Computed values

compound	symmetry	method	result
C2H3KS3	P2_1/c	r²SCAN+rVV10	K 3p orbital occupancy per atom 6.0; occupied K 3p band center relative to the valence band maximum -12.65 eV; C 2p orbital occupancy per atom 3.3; H 1s orbital occupancy per atom 0.7; occupied H 1s band center relative to the valence band maximum -6.07 eV; S 3p orbital occupancy per atom 4.4
nickel rhodium germanide Ni14RhGe	Amm2	r2SCAN	Ni 3d orbital occupancy per atom 8.8; Ni 3d-band center vs. EF (occupied states) -2.28 eV; Rh 4d orbital occupancy per atom 8.4; Rh 4d-band center vs. EF (occupied states) -3.32 eV; Ge 4s orbital occupancy per atom 1.5; Ge 4s-band center vs. EF (occupied states) -10.14 eV
Zr-Au-Zn compound Zr4AuZn5	C2/m	r2SCAN	Zr 4d orbital occupancy per atom 3.5; Zr 4d-band center vs. EF (occupied states) -1.65 eV; Au 5d orbital occupancy per atom 9.6; Au 5d-band center vs. EF (occupied states) -4.92 eV; Zn 3d orbital occupancy per atom 9.9; Zn 3d-band center vs. EF (occupied states) -7.36 eV
Ba-La-Zn compound BaLaZn10	Pmmm	r2SCAN	Zn 3d orbital occupancy per atom 10; Zn 3d-band center vs. EF (occupied states) -7.55 eV
gold tin arsenide Au3Sn4As	Cmmm	r2SCAN	As 4s orbital occupancy per atom 1.7; As 4s-band center vs. EF (occupied states) -10.84 eV; As 4p orbital occupancy per atom 3.5; As 4p-band center vs. EF (occupied states) -3.37 eV
α-MoO3	Pnma	r²SCAN+rVV10	Mo 4d orbital occupancy per atom 3.4; occupied Mo 4d band center relative to the valence band maximum -4.17 eV; O 2p orbital occupancy per atom 4.7; occupied O 2p band center relative to the valence band maximum -2.59 eV
C12H18Fe3N4O18	P-1	r²SCAN+U+rVV10	C 2p orbital occupancy per atom 2.0; occupied C 2p band center relative to the valence band maximum -6.82 eV; O 2p orbital occupancy per atom 4.9; occupied O 2p band center relative to the valence band maximum -5.26 eV
scandium cobalt phosphide Sc2Co5P3	Cmc2_1	r2SCAN	Sc 3d orbital occupancy per atom 2.1; Sc 3d-band center vs. EF (occupied states) -2.76 eV; Co 3d orbital occupancy per atom 7.9; Co 3d-band center vs. EF (occupied states) -2.08 eV; P 3p orbital occupancy per atom 3.8; P 3p-band center vs. EF (occupied states) -5.14 eV
nickel ruthenium arsenide NiRuAs	F-43m	r2SCAN	Ni 3d orbital occupancy per atom 8.9; Ni 3d-band center vs. EF (occupied states) -1.96 eV; Ru 4d orbital occupancy per atom 7.4; Ru 4d-band center vs. EF (occupied states) -2.47 eV; As 4s orbital occupancy per atom 1.5; As 4s-band center vs. EF (occupied states) -12.71 eV
BaPdF6	R-3	r2SCAN	Ba 5p orbital occupancy per atom 6.0; occupied Ba 5p band center relative to the valence band maximum -9.62 eV; Pd 4d orbital occupancy per atom 7.5; occupied Pd 4d band center relative to the valence band maximum -3.27 eV; F 2p orbital occupancy per atom 5.6; occupied F 2p band center relative to the valence band maximum -2.52 eV
Sr-Ag-Zn compound Sr2AgZn	P4/mmm	r2SCAN	Ag 4d orbital occupancy per atom 9.9; Ag 4d-band center vs. EF (occupied states) -4.87 eV; Zn 3d orbital occupancy per atom 10; Zn 3d-band center vs. EF (occupied states) -7.19 eV
bismuth magnesium niobium oxide Bi3Mg2Nb3O14	R-3m	r2SCAN	Bi 6s orbital occupancy per atom 1.8; occupied Bi 6s band center relative to the valence band maximum -8.19 eV; Bi 6p orbital occupancy per atom 1.2; occupied Bi 6p band center relative to the valence band maximum -3.78 eV; Nb 4d orbital occupancy per atom 2.5; occupied Nb 4d band center relative to the valence band maximum -4.13 eV
sodium lithium osmium oxide Na4LiOsO6	C2/m	r2SCAN	Os 5d orbital occupancy per atom 4.8; occupied Os 5d band center relative to the valence band maximum -6.21 eV; O 2p orbital occupancy per atom 5.0; occupied O 2p band center relative to the valence band maximum -3.17 eV
barium gallium arsenide Ba5Ga2As	I4/mcm	r2SCAN	Ba 5p orbital occupancy per atom 6.0; Ba 5p-band center vs. EF (occupied states) -14.41 eV; Ga 4s orbital occupancy per atom 1.5; Ga 4s-band center vs. EF (occupied states) -5.66 eV; Ga 4p orbital occupancy per atom 3.1; As 4s orbital occupancy per atom 1.8
TiTaGeC	P6_3mc	r2SCAN	Ti 3d orbital occupancy per atom 2.9; Ti 3d-band center vs. EF (occupied states) -2.91 eV; Ta 5d orbital occupancy per atom 3.9; Ta 5d-band center vs. EF (occupied states) -3.78 eV; Ge 4s orbital occupancy per atom 1.4; Ge 4s-band center vs. EF (occupied states) -9.13 eV
barium copper silicide BaCuSi3	I4mm	r2SCAN	Ba 5p orbital occupancy per atom 5.9; Ba 5p-band center vs. EF (occupied states) -13.44 eV; Cu 3d orbital occupancy per atom 9.7; Cu 3d-band center vs. EF (occupied states) -3.74 eV; Si 3p orbital occupancy per atom 3.1; Si 3p-band center vs. EF (occupied states) -3.60 eV
Ca-Ni-Zn compound Ca2Ni2Zn	Immm	r2SCAN	Ni 3d orbital occupancy per atom 9.1; Ni 3d-band center vs. EF (occupied states) -1.51 eV; Zn 3d orbital occupancy per atom 10; Zn 3d-band center vs. EF (occupied states) -7.25 eV
rhodium tin silicide Rh2SnSi	Pmmn	r2SCAN	Rh 4d orbital occupancy per atom 8.4; Rh 4d-band center vs. EF (occupied states) -3.11 eV; Sn 5s orbital occupancy per atom 1.4; Sn 5s-band center vs. EF (occupied states) -7.69 eV; Sn 5p orbital occupancy per atom 2.4; Sn 5p-band center vs. EF (occupied states) -3.51 eV
Y-Ti-Co compound YTi2Co9	R-3m	r2SCAN	Y 4d orbital occupancy per atom 2.5; Y 4d-band center vs. EF (occupied states) -2.93 eV; Ti 3d orbital occupancy per atom 2.9; Ti 3d-band center vs. EF (occupied states) -2.19 eV; Co 3d orbital occupancy per atom 7.8; Co 3d-band center vs. EF (occupied states) -2.83 eV
zirconium titanium germanide ZrTi2Ge	Cmcm	r2SCAN	Ge 4p orbital occupancy per atom 3.2; Ge 4p-band center vs. EF (occupied states) -2.67 eV
cation-ordered rock-salt Li3NbO4	-	r2SCAN	Nb 4d orbital occupancy per atom 2.6; occupied Nb 4d band center relative to the valence band maximum -3.16 eV; O 2p orbital occupancy per atom 5.1; occupied O 2p band center relative to the valence band maximum -1.70 eV
As16Te3	R-3m	r²SCAN+rVV10	Te 5p orbital occupancy per atom 4.0; Te 5p-band center vs. EF (occupied states) -3.52 eV
Ag-Au-In compound Ag4Au5In	P4/mmm	r2SCAN	In 5p orbital occupancy per atom 2.3; In 5p-band center vs. EF (occupied states) -4.28 eV
cesium sodium manganese fluoride Cs2NaMnF6	C2/m	r²SCAN+U	Cs 5p orbital occupancy per atom 5.9; occupied Cs 5p band center relative to the valence band maximum -6.62 eV; Mn 3d orbital occupancy per atom 4.8; occupied Mn 3d band center relative to the valence band maximum -3.85 eV; F 2p orbital occupancy per atom 5.7; occupied F 2p band center relative to the valence band maximum -3.50 eV
Sc3Ir3Ge2Si	P-62m	r2SCAN	Ge 4p orbital occupancy per atom 3.2; Ge 4p-band center vs. EF (occupied states) -3.31 eV; Si 3p orbital occupancy per atom 2.9; Si 3p-band center vs. EF (occupied states) -4.73 eV
ScPt4ZnGa2	P4/mmm	r2SCAN	Sc 3d orbital occupancy per atom 1.9; Sc 3d-band center vs. EF (occupied states) -3.35 eV; Pt 5d orbital occupancy per atom 9.1; Pt 5d-band center vs. EF (occupied states) -3.80 eV; Zn 3d orbital occupancy per atom 10; Zn 3d-band center vs. EF (occupied states) -7.72 eV
Ca-Rh-Ga-Sn compound Ca2Rh2Ga3Sn	Cm	r2SCAN	Rh 4d orbital occupancy per atom 8.6; Rh 4d-band center vs. EF (occupied states) -2.45 eV; Ga 4s orbital occupancy per atom 1.3; Ga 4s-band center vs. EF (occupied states) -6.42 eV; Ga 4p orbital occupancy per atom 2.3; Ga 4p-band center vs. EF (occupied states) -2.78 eV
Hf5Ge2Sb2	Cmce	r2SCAN	Hf 5d orbital occupancy per atom 3.2; Hf 5d-band center vs. EF (occupied states) -2.55 eV; Ge 4s orbital occupancy per atom 1.2; Ge 4s-band center vs. EF (occupied states) -9.68 eV; Ge 4p orbital occupancy per atom 3.0; Ge 4p-band center vs. EF (occupied states) -3.70 eV
hafnium titanium nickel arsenide Hf2TiNi4As4	Pm	r2SCAN	As 4s orbital occupancy per atom 1.5; As 4s-band center vs. EF (occupied states) -12.41 eV; As 4p orbital occupancy per atom 3.8; As 4p-band center vs. EF (occupied states) -4.61 eV
Si2Se	Cmcm	r²SCAN+rVV10	Si 3p orbital occupancy per atom 2.7; Se 4p orbital occupancy per atom 4.4; Se 4p-band center vs. EF (occupied states) -3.56 eV
C8H5NO3	P21/c	r²SCAN+rVV10	C 2p orbital occupancy per atom 2.6; occupied C 2p band center relative to the valence band maximum -5.48 eV; H 1s orbital occupancy per atom 0.7; occupied H 1s band center relative to the valence band maximum -6.89 eV; O 2p orbital occupancy per atom 4.2; occupied O 2p band center relative to the valence band maximum -5.34 eV
thallium silver gallium fluoride Tl2AgGaF6	Fm-3m	r2SCAN	Tl 6s orbital occupancy per atom 1.9; occupied Tl 6s band center relative to the valence band maximum -3.02 eV; Tl 6p orbital occupancy per atom 0.4; occupied Tl 6p band center relative to the valence band maximum -4.03 eV; Ag 4d orbital occupancy per atom 9.9; occupied Ag 4d band center relative to the valence band maximum -0.80 eV